Simulation summary

Formula	Space group	Method	Calculated band gap E_g [eV]
CoSn4	P4/nbm	PBEsol+DMFT	0.00